{"compound": "SiH₂Cl₂ on InP(100) (2×2) with P dimers each bearing a single H", "system": "coverage 0.72 × 10¹⁴ cm⁻², molecular state", "method": "r2SCAN+rVV10", "remark": "at best metastable, as a reacted form is lower in r2SCAN+rVV10", "minimum nonbonded Cl(ads)···In(surf) distance [Å]": 3.70, "largest change in d(Si–Cl) from the free to the adsorbed molecule [Å]": 0.011, "largest change in d(Si–H) from the free to the adsorbed molecule [Å]": -0.005}